At the HSE06 level, GePbSi3C4Sn (P1) shows an electron effective mass of 0.31 m0. According to LAK, Pb5S3Te2 (I-4m2) has an electron effective mass of 1.43 m0. According to TASK, MnSiO3 (Pmma) (remark: not the ground state) has an electron effective mass of 0.47 m0. At the PBEsol level, Au2SiSe3 (Cmc21) shows an electron effective mass of 0.31 m0. At the r2SCAN level, SrGeF6 (R-3m) shows an electron effective mass of 0.59 m0. At the PBEsol level, NaAlSe2 (C2) shows an electron effective mass of 0.37 m0. According to PBEsol, InSc3O6 (R-3) (remark: doubtful) has an electron effective mass of 0.60 m0. At the rVV10 level, NiC2N2SeS (Cm) (remark: doubtful) shows an electron effective mass of 1.27 m0.